{"formula": "Co9Zr2Hf(01-12) slab", "sg": "No. 166", "xc": "r2SCAN meta-GGA", "γ_surf [J m⁻²]": 2.23}
{"formula": "lapieite (NiCuSbS3)", "case": "(100)-oriented surface, no spin", "xc": "r2SCAN meta-GGA", "γ_surf [J m⁻²]": 0.44}
{"formula": "Sn4Ga2Mn6Zr(10-10) slab", "sg": "No. 191", "xc": "r2SCAN meta-GGA", "γ_surf [J m⁻²]": 1.03}
{"formula": "La2B3C2(101) slab", "sg": "No. 65", "xc": "r2SCAN meta-GGA", "γ_surf [J m⁻²]": 1.01}
{"formula": "Ga2Ce(10-11) slab", "sg": "No. 191", "xc": "r2SCAN meta-GGA", "γ_surf [J m⁻²]": 1.03}
{"formula": "Dy2Sc", "sg": "P63/mmc", "case": "(10-12) surface", "xc": "r2SCAN+rVV10", "γ_surf [J m⁻²]": 1.28}
{"formula": "Pb3Cu6ZnFe2S12", "sg": "I-4", "case": "(118) surface", "xc": "r2SCAN meta-GGA", "γ_surf [J m⁻²]": 0.37}
{"formula": "Mg3In2S6", "sg": "R3", "case": "(11-20) surface", "xc": "r2SCAN+rVV10", "γ_surf [J m⁻²]": 0.64}